Calculated properties

ordered In₀.₅Ga₀.₅P₀.₇₅Sb₀.₂₅ (space group Cm) / PBE / V/N: 25.9 Å³/atom